Computed values

When SrCaCuAl in R3m, No. 160 is calculated with r²SCAN+rVV10, the magnetization M is 0.07 Bohr magnetons per atom.
We ran r²SCAN+rVV10 on a (011)-oriented surface of RbBaPS4 in Pnma, No. 62 (terminated by Rb over S) and found that its surface energy γ is 0.34 J/m2.
When a Ga vacancy defect in Ba2GaNbO6 in Fm-3m, No. 225 is calculated with r²SCAN with HSE06 band edges (remark: further charges may be stable), the number of unpaired electrons in the +2 charge state is 1 and the number of unpaired electrons in the -3 charge state is 0.00.
We ran HSE06 on a (111)-oriented surface of C28H28CuN14 in P-1, No. 2 (terminated by H over N (out of C2HN2), C, H (out of CH), C, HN2, C (out of CH), CHN, H, H, H, C2HN (out of C2HN2), CH, CH3 and C2H2, from the bulk band edges) and found that its ionisation energy is 6.16 eV.